Sr4AlSn8 (space group Pmm2) | r²SCAN | formation energy per atom: -0.43 eV/atom